DFT results

Compound	Symmetry	System	Theory	Result
Ba4BiTe2Br	I4/mmm	-	GGA-PBEsol	elastic tensor component C$_{13}$ 7.58 GPa; elastic tensor component C$_{33}$ 62.49 GPa; elastic tensor component C$_{44}$ 9.68 GPa; ν$_{VRH}$ 0.262; polycrystalline longitudinal sound velocity 3.013 km/s; S-wave velocity of the polycrystalline material 1.712 km/s
HfZrS4	P2/m	-2.4% biaxial strain in the (001) plane	r2SCAN+rVV10	computed lowest direct band-gap energy E$_{dir}$ 1.186 eV